First-principles data

crystal, space group, theory, result
orthorhombic copper silver selenide, Cmcm, r2SCAN, avg. Bader charge (Ag) 0.28 e; avg. Bader charge (Cu) 0.34 e; avg. Bader charge (Se) -0.62 e
hexagonal Tm5Zr3Ni16As12, P-62m, r2SCAN, avg. Bader charge (Tm) 1.69 e; avg. Bader charge (Zr) 1.63 e; avg. Bader charge (Ni) -0.17 e; avg. Bader charge (As) -0.88 e
LiPu2Br6, P-31m, r2SCAN+rVV10, avg. Bader charge (Li) 0.92 e; avg. Bader charge (Pu) 1.72 e; avg. Bader charge (Br) -0.73 e
monoclinic BaErF5, C2/c, r2SCAN, avg. Bader charge (Ba) 1.74 e; avg. Bader charge (Er) 2.38 e; avg. Bader charge (F) -0.82 e
Sr2Pd4InGe3, P-4m2, r2SCAN, avg. Bader charge (Sr) 1.42 e; avg. Bader charge (Pd) -0.74 e; avg. Bader charge (In) 0.36 e; avg. Bader charge (Ge) -0.09 e
RbBaDyBr6, P-31c, r2SCAN+rVV10, avg. Bader charge (Rb) 0.86 e; avg. Bader charge (Ba) 1.58 e; avg. Bader charge (Dy) 2.04 e; avg. Bader charge (Br) -0.75 e
monoclinic Ti3Co2Si4, C2/m, r2SCAN, avg. Bader charge (Ti) 1.40 e; avg. Bader charge (Co) -0.88 e; avg. Bader charge (Si) -0.61 e
rhombohedral La2Pd6SiB, R-3m, r2SCAN, avg. Bader charge (La) 1.63 e; avg. Bader charge (Pd) -0.58 e; avg. Bader charge (Si) 0.11 e; avg. Bader charge (B) 0.10 e
monoclinic La2YScBi4, P2/m, r2SCAN+rVV10, avg. Bader charge (La) 1.53 e; avg. Bader charge (Y) 1.69 e; avg. Bader charge (Sc) 1.57 e; avg. Bader charge (Bi) -1.58 e
LaIn, Cmcm, r2SCAN, avg. Bader charge (La) 1.34 e; avg. Bader charge (In) -1.34 e
rhombohedral Mg2PH, R-3m, r2SCAN, avg. Bader charge (Mg) 1.64 e; avg. Bader charge (P) -2.44 e; avg. Bader charge (H) -0.84 e
monoclinic Y2Ti4In3C3, C2/c, r2SCAN, avg. Bader charge (Y) 1.69 e; avg. Bader charge (Ti) 1.47 e; avg. Bader charge (In) -0.97 e; avg. Bader charge (C) -2.12 e
tetragonal NiCu, P4/nmm, r2SCAN, avg. Bader charge (Ni) -0.01 e; avg. Bader charge (Cu) 0.01 e
orthorhombic La3NiZn2, Pnma, r2SCAN, avg. Bader charge (La) 1.07 e; avg. Bader charge (Ni) -1.08 e; avg. Bader charge (Zn) -1.07 e
CaLa2B10O19, C2, r2SCAN, avg. Bader charge (Ca) 1.66 e; avg. Bader charge (La) 2.29 e; avg. Bader charge (B) 2.43 e; avg. Bader charge (O) -1.61 e
orthorhombic Y2Co2GeC, Immm, r2SCAN, avg. Bader charge (Y) 1.72 e; avg. Bader charge (Co) -0.55 e; avg. Bader charge (Ge) -0.73 e; avg. Bader charge (C) -1.61 e
CoIr5, Cmmm, r2SCAN, avg. Bader charge (Co) 0.60 e; avg. Bader charge (Ir) -0.12 e
cubic YScFe4, F-43m, r2SCAN, avg. Bader charge (Y) 1.42 e; avg. Bader charge (Sc) 1.39 e; avg. Bader charge (Fe) -0.70 e
orthorhombic CsAuThTe3, Cmcm, r2SCAN+rVV10, avg. Bader charge (Cs) 0.77 e; avg. Bader charge (Au) -0.41 e; avg. Bader charge (Th) 2.05 e; avg. Bader charge (Te) -0.81 e
KCo2ScCl8, C2/m, r2SCAN+U+rVV10, avg. Bader charge (K) 0.89 e; avg. Bader charge (Co) 1.24 e; avg. Bader charge (Sc) 2.02 e; avg. Bader charge (Cl) -0.67 e
BaP2, P21/c, r2SCAN+rVV10, avg. Bader charge (Ba) 1.37 e; avg. Bader charge (P) -0.69 e
orthorhombic In2SnTeO8, Cmmm, r2SCAN, avg. Bader charge (In) 2.05 e; avg. Bader charge (Sn) 2.59 e; avg. Bader charge (Te) 3.45 e; avg. Bader charge (O) -1.27 e
orthorhombic PuRuB4, Pbam, r2SCAN, avg. Bader charge (Pu) 1.55 e; avg. Bader charge (Ru) 0.08 e; avg. Bader charge (B) -0.41 e
tetragonal PrSbTe, P4/nmm, r2SCAN+rVV10, avg. Bader charge (Pr) 1.65 e; avg. Bader charge (Sb) -0.52 e; avg. Bader charge (Te) -1.14 e